Calculated properties

K2Am3O6 (C2/m) was studied in DFT-r2SCAN, where its Fermi-level DOS including spin-orbit effects equals 0.27 per eV per atom.
AgBiAuTe3 (P21/m) was studied in r²SCAN+rVV10, where its Fermi-level DOS including spin-orbit effects equals 0.45 per eV per atom.
Within DFT-r2SCAN, CuMnSnSe4 (Imma) is found to have a Fermi-level DOS including spin-orbit effects of 0.29 per eV per atom.
Y₅Ir₂Ag₂ (Cmce) was studied in DFT-r2SCAN, where its Fermi-level DOS including spin-orbit effects equals 0.83 per eV per atom.
V2Ru5Ir (Cm) was studied in DFT-r2SCAN, where its Fermi-level DOS including spin-orbit effects equals 0.83 per eV per atom and its atomization energy per atom with SOC equals 6.01 eV per atom.
CoNi₄Rh₂Ir (P2/m) was studied in DFT-r2SCAN, where its Fermi-level DOS including spin-orbit effects equals 0.94 per eV per atom and its atomization energy per atom with SOC equals 4.94 eV per atom.
CaAgAu₂Zn₂ (P3̄m1) was studied in DFT-r2SCAN, where its Fermi-level DOS including spin-orbit effects equals 0.33 per eV per atom.
Within DFT-r2SCAN, LaTbOs2P2O2 (P4mm) is found to have a Fermi-level DOS including spin-orbit effects of 0.17 per eV per atom.
Within DFT-r2SCAN, La₃Pd₃Au₂ (P6̄2m) is found to have a Fermi-level DOS including spin-orbit effects of 0.36 per eV per atom.
Within DFT-r2SCAN, Ti₂WSn (P4/mmm) is found to have a Fermi-level DOS including spin-orbit effects of 0.36 per eV per atom.
Within r²SCAN+rVV10, Y8Ge3Te4S (R-3m) is found to have a Fermi-level DOS including spin-orbit effects of 0.27 per eV per atom.
Within DFT-r2SCAN, ZrW₂Fe₉ (R3̄m) is found to have a Fermi-level DOS including spin-orbit effects of 0.61 per eV per atom and an atomization energy per atom with SOC of 5.11 eV per atom.
NbRh₄Pt₄ (I4/mmm) was studied in DFT-r2SCAN, where its Fermi-level DOS including spin-orbit effects equals 0.79 per eV per atom and its atomization energy per atom with SOC equals 5.70 eV per atom.
Within DFT-r2SCAN, Zr₅MnSb₃ (P6̄2m) is found to have a Fermi-level DOS including spin-orbit effects of 0.57 per eV per atom.
Within r²SCAN+rVV10, Sr2PdCuSb2 (P-6m2) is found to have a Fermi-level DOS including spin-orbit effects of 0.25 per eV per atom.
Within DFT-r2SCAN, Zr2Ta4Al3C3 (C2/c) is found to have a Fermi-level DOS including spin-orbit effects of 0.34 per eV per atom and an atomization energy per atom with SOC of 6.94 eV per atom.
HfTa2Se6 (C2/m) was studied in r²SCAN+rVV10, where its Fermi-level DOS including spin-orbit effects equals 0.52 per eV per atom.
Within DFT-r2SCAN, CuHg₂Pt₂O₆ (C2/m) is found to have a Fermi-level DOS including spin-orbit effects of 0.12 per eV per atom.
Within DFT-r2SCAN, MnNi₆Sb (P6̄m2) is found to have a Fermi-level DOS including spin-orbit effects of 0.85 per eV per atom.
Within DFT-r2SCAN, MgIrZn₄ (P6/mmm) is found to have a Fermi-level DOS including spin-orbit effects of 0.22 per eV per atom and an atomization energy per atom with SOC of 2.57 eV per atom.
Within DFT-r2SCAN, YPtGe₂ (Cmcm) is found to have a Fermi-level DOS including spin-orbit effects of 0.28 per eV per atom.
YIr₃P (I4mm) was studied in DFT-r2SCAN, where its Fermi-level DOS including spin-orbit effects equals 0.54 per eV per atom and its atomization energy per atom with SOC equals 6.19 eV per atom.
Within DFT-r2SCAN, Au6Zn6Ga (P6/mmm) is found to have a Fermi-level DOS including spin-orbit effects of 0.26 per eV per atom.
Within DFT-r2SCAN, TaNb6Sb (Amm2) is found to have a Fermi-level DOS including spin-orbit effects of 0.74 per eV per atom.